- α-Al2O3 (#167), defect pair of carbon incorporated on the aluminum sublattice and the oxygen self-interstitial (C_Al–O_i), q = +1: r²SCAN (remark: such values missed their lab check, which had only other elements) Al 2p EB(defective) − EB(pristine) in the initial-state picture for an atom 2.7 Å from the defect centre 0.62 eV, Al 2p EB(defective) − EB(pristine) in the initial-state picture for an atom 2.9 Å from the defect centre 0.49 eV, initial-state Al 2p core-level binding-energy shift relative to the perfect crystal (single atom 3.0 Å from the defect center, lower value of the 2 inequivalent sites at that distance) -0.18 eV, initial-state ΔEB(Al 2p) w.r.t. perfect crystal (one atom at r = 3.0 Å from defect center, higher-valued of 2 site types at this r) 0.64 eV, Al 2p EB(defective) − EB(pristine) in the initial-state picture for an atom 3.3 Å from the defect centre 0.44 eV, Al 2p EB(defective) − EB(pristine) in the initial-state picture for an atom 4.0 Å from the defect centre 0.81 eV